Cl at the symmetric Σ9 (221)[1-10] tilt GB in Mo (bcc), dopant on Mo site, 1.12 dopant atoms/nm²
functional: r²SCAN + Landauer transport
remark: this method missed its lab check on pure metals' clean boundaries; may not be converged
Δγ_GB (specific resistance change from the clean GB): 0.077 fΩ m²
specific resistance: 0.971 fΩ m²
mean electron reflectance: 53.7 %
G/A (Landauer): 0.5536 ×10¹⁵ S/m²